Calculated properties

## low-density a-InGaZnO4 model with ρ = 4.75 g·cm⁻³, O atom (bonded to 1 In and 3 Zn at 1.98 to 2.07 Å), defect-free, quenched sample 5
LAK on r2SCAN geometries results
remark: such values missed their lab check; a learned potential made the glass
¹⁷O quadrupole coupling constant (C_Q): 2.77 MHz